Calculated properties

[PW6B95-D3(BJ)//ωB97X-D3(BJ)] gas-phase ligand exchange between WBr5 and Al(C2H5)3 to form W(C2H5)Br4 and Al(C2H5)2Br (remark: not checked against measurements; strong spin-orbit coupling is left out): ΔH_rxn at 298 K = -92.2 kJ/mol
[PW6B95-D3(BJ)//ωB97X-D3(BJ)] homogeneous gas-phase protolytic reaction between MoF6 and PH3 producing Mo(PH2)F5 and HF (remark: the same calculation in ωB97M-V missed its lab check on transition metals' reaction enthalpies): ΔH_rxn at 298 K = 73.6 kJ/mol
[PBE0-D3(BJ)//ωB97X-D3(BJ)] gas-phase silylation reaction Sn(N(CH3)2)4 + Si2H6 → Sn(N(CH3)2)3(SiH3) + SiH3N(CH3)2 (remark: not checked against measurements): ΔH_rxn at 298 K = -67.4 kJ/mol
[PBE0-D3(BJ)//ωB97X-D3(BJ)] gas-phase ligand exchange between Hf(CH3)2F2 and Al(CH3)3 to form Hf(CH3)3F and Al(CH3)2F (remark: not checked against measurements): ΔH_rxn at 298 K = 35.6 kJ/mol
[CCSD(T)//ωB97X-D3(BJ)] homogeneous gas-phase protolytic reaction between Ta(CH3)3ClI and HI producing Ta(CH3)3I2 and HCl (remark: the same calculation in ωB97M-V missed its lab check on transition metals' reaction enthalpies): ΔH_rxn at 298 K = 15.2 kJ/mol
[CCSD(T)//ωB97X-D3(BJ)] gas-phase ligand exchange between BBr3 and BCl3 to form BBr2Cl and BBrCl2 (remark: not checked against measurements): ΔH_rxn at 298 K = 0.8 kJ/mol
[r²SCAN-D4//ωB97X-D3(BJ)] formation of TiBr3 and GeH3Br from TiBr4 and GeH3 via gas-phase abstraction (remark: the same calculation in ωB97M-V missed its lab check on transition metals' reaction enthalpies): ΔH_rxn at 298 K = -10.0 kJ/mol
[CCSD(T)//ωB97X-D3(BJ)] gas-phase ligand exchange between ReF6 and AlH(CH3)2 to form ReHF5 and Al(CH3)2F (remark: not checked against measurements; strong spin-orbit coupling is left out): ΔH_rxn at 298 K = -124.8 kJ/mol
[PW6B95-D3(BJ)//ωB97X-D3(BJ) (ωB97X-V for some structures)] the gas-phase ligand exchange Ru(Me-amd)2(CO)2 + SiH(CH3)3 → RuH(Me-amd)(CO)2 + Si(CH3)3(N(C(CH3)(NCH3))(CH3)), Me-amd: N,N'-dimethylacetamidinate (remark: not checked against measurements): ΔH_rxn at 298 K = 12.3 kJ/mol
[PBE0-D3(BJ)//ωB97X-D3(BJ)] gas-phase ligand exchange between W(CH3)6 and AlH3 to form WH(CH3)5 and AlH2(CH3) (remark: not checked against measurements): ΔH_rxn at 298 K = -53.0 kJ/mol
[r²SCAN-D4//ωB97X-D3(BJ)] gas-phase ligand exchange between RhH2Cl and AlH3 to form RhH3 and AlH2Cl (remark: not checked against measurements): ΔH_rxn at 298 K = -128.8 kJ/mol
[r²SCAN-D4//ωB97X-D3(BJ)] gas-phase ligand exchange between In(C2H5)2Cl and Zn(C2H5)2 to form In(C2H5)3 and Zn(C2H5)Cl (remark: not checked against measurements): ΔH_rxn at 298 K = 10.0 kJ/mol
[ωB97M-V//ωB97X-D3(BJ)] gas-phase ligand exchange between RuHF4 and BH3 to form RuH2F3 and BH2F (remark: not checked against measurements; a species has a lower, rearranged form; a species is a high-lying doublet, not what would really form): ΔH_rxn at 298 K = -64.1 kJ/mol, ΔG of reaction at 100 °C and 1 bar = -72.7 kJ/mol, ΔG of reaction at 200 °C and 1 bar = -74.8 kJ/mol, ΔG of reaction at 300 °C and 1 bar = -76.7 kJ/mol, ΔG of reaction at 400 °C and 1 bar = -78.5 kJ/mol
[ωB97M-V//ωB97X-D3(BJ)] gas-phase ligand exchange between MoHCl4 and SiH4 to form MoH2Cl3 and SiH3Cl (remark: not checked against measurements): ΔH_rxn at 298 K = -48.9 kJ/mol, ΔG of reaction at 100 °C and 1 bar = -59.5 kJ/mol, ΔG of reaction at 200 °C and 1 bar = -62.6 kJ/mol, ΔG of reaction at 300 °C and 1 bar = -65.8 kJ/mol, ΔG of reaction at 400 °C and 1 bar = -69.1 kJ/mol
[ωB97M-V//ωB97X-D3(BJ)] the gas-phase protolysis HfCl3F + HF → HfCl2F2 + HCl (remark: this method missed its lab check on transition metals' reaction enthalpies): ΔH_rxn at 298 K = -24.8 kJ/mol, ΔG of reaction at 100 °C and 1 bar = -27.6 kJ/mol, ΔG of reaction at 200 °C and 1 bar = -28.5 kJ/mol, ΔG of reaction at 300 °C and 1 bar = -29.4 kJ/mol, ΔG of reaction at 400 °C and 1 bar = -30.3 kJ/mol
[ωB97M-V//ωB97X-D3(BJ)] the gas-phase abstraction WO2Cl2 + GeH3 → WO2Cl + GeH3Cl (remark: this method missed its lab check on transition metals' reaction enthalpies; strong spin-orbit coupling is left out): ΔH_rxn at 298 K = 29.0 kJ/mol, ΔG of reaction at 100 °C and 1 bar = 22.2 kJ/mol, ΔG of reaction at 200 °C and 1 bar = 20.6 kJ/mol, ΔG of reaction at 300 °C and 1 bar = 19.2 kJ/mol, ΔG of reaction at 400 °C and 1 bar = 17.8 kJ/mol
[r²SCAN-D4//ωB97X-D3(BJ)] gas-phase abstraction Sc(Me-amd)3 + OH → Sc(CH3NC(CH3)NCH2)(Me-amd)2 + H2O, Me-amd: N,N'-dimethylacetamidinate (remark: the same calculation in ωB97M-V missed its lab check on transition metals' reaction enthalpies): ΔH_rxn at 298 K = -142.2 kJ/mol
[PW6B95-D3(BJ)//ωB97X-D3(BJ)] the gas-phase ligand exchange TaI5 + SiH(CH3)3 → TaHI4 + SiI(CH3)3 (remark: not checked against measurements): ΔH_rxn at 298 K = 7.3 kJ/mol
[ωB97M-V//ωB97X-D3(BJ)] gas-phase addition of HI to OsO4 to form OsO3(OH)I (remark: not checked against measurements): ΔH_rxn at 298 K = 48.4 kJ/mol, ΔG of reaction at 100 °C and 1 bar = 95.4 kJ/mol, ΔG of reaction at 200 °C and 1 bar = 108.3 kJ/mol, ΔG of reaction at 300 °C and 1 bar = 121.2 kJ/mol, ΔG of reaction at 400 °C and 1 bar = 133.9 kJ/mol
[CCSD(T)//ωB97X-D3(BJ)] the gas-phase ligand exchange NiCl2 + GeH4 → NiHCl + GeH3Cl (remark: not checked against measurements; a large T1 diagnostic): ΔH_rxn at 298 K = 85.2 kJ/mol
[CCSD(T)//ωB97X-D3(BJ)] homogeneous gas-phase protolytic reaction between GeCl3NH2 and NH3 producing GeCl2(NH2)2 and HCl: ΔH_rxn at 298 K = 33.2 kJ/mol
[ωB97M-V//ωB97X-D3(BJ)] gas-phase ligand exchange between W(CH3)2F4 and Al(CH3)3 to form W(CH3)3F3 and Al(CH3)2F (remark: not checked against measurements): ΔH_rxn at 298 K = -50.2 kJ/mol, ΔG of reaction at 100 °C and 1 bar = -52.0 kJ/mol, ΔG of reaction at 200 °C and 1 bar = -52.9 kJ/mol, ΔG of reaction at 300 °C and 1 bar = -53.8 kJ/mol, ΔG of reaction at 400 °C and 1 bar = -54.8 kJ/mol
[ωB97M-V//ωB97X-D3(BJ)] gas-phase oxygen atom transfer (OAT) reaction of RhCl(PF3)2 with N2O forming RhOCl(PF3)2 and N2 (remark: this method missed its lab check on transition metals' reaction enthalpies; a species has a lower, rearranged form): ΔH_rxn at 298 K = -71.0 kJ/mol, ΔG of reaction at 100 °C and 1 bar = -75.9 kJ/mol, ΔG of reaction at 200 °C and 1 bar = -77.1 kJ/mol, ΔG of reaction at 300 °C and 1 bar = -78.5 kJ/mol, ΔG of reaction at 400 °C and 1 bar = -79.9 kJ/mol
[PW6B95-D3(BJ)//ωB97X-D3(BJ)] TaI5 + SiHCl3 → Ta(SiCl3)I4 + HI (silylation, gas phase) (remark: not checked against measurements; an atom bridges the metal and another atom in the product): ΔH_rxn at 298 K = 91.2 kJ/mol